Calculated properties

1. aqueous conversion of [Zn(C5H7NO4)(H2O)3] (trigonal bipyramidal, singlet, ligand bound by 1 amine N and 1 carboxyl O) to [Zn(C5H7NO4)(H2O)2] (trigonal bipyramidal, singlet, ligand bound by 1 amine N and 2 carboxyl O), balanced by liquid water; ligand, in any protonation state: L-glutamate: r2SCAN-D4/SMD//B3LYP-D4 with no outer waters (remark: not checked against measurements) standard-state Gibbs free energy change (25 °C) -8.9 kJ mol⁻¹
2. aqueous conversion of [Ba(C6H6O7)(H2O)8] (distorted bicapped square antiprismatic, singlet, ligand bound by 1 alcohol OH and 1 carboxyl O, protonated at carboxyl O and coordinated alcohol O) to [Ba(C6H6O7)(H2O)5] (pentagonal bipyramidal, singlet, ligand bound by 2 carboxyl O, protonated at alcohol O and carboxyl O), balanced by liquid water; ligand, in any protonation state: citrate: PBE0-D3(BJ)/SMD//B3LYP-D4 with no outer waters (remark: not checked against measurements) standard-state Gibbs free energy change (25 °C) -29.3 kJ mol⁻¹
3. aqueous conversion of [Cd(C5H7O2)(OH)(H2O)2] (distorted trigonal bipyramidal, singlet, ligand bound by 2 carbonyl O) to [Cd(C5H7O2)(OH)(H2O)] (tetrahedral, singlet, ligand bound by 2 carbonyl O), balanced by liquid water; ligand, in any protonation state: acetylacetonate: LC-ωPBE-D3(BJ)/SMD//B3LYP-D4 with no outer waters (remark: not checked against measurements) standard-state Gibbs free energy change (25 °C) -5.2 kJ mol⁻¹
4. aqueous conversion of [Pd(C5H7O2)(OH)(H2O)] (square planar, singlet, ligand bound by 2 carbonyl O) to [Pd(C5H7O2)(OH)(H2O)2] (square planar, singlet, ligand bound by 1 C), balanced by liquid water; ligand, in any protonation state: acetylacetonate: r2SCAN-D4/SMD//B3LYP-D4 with no outer waters (remark: not checked against measurements) standard-state Gibbs free energy change (25 °C) 39.0 kJ mol⁻¹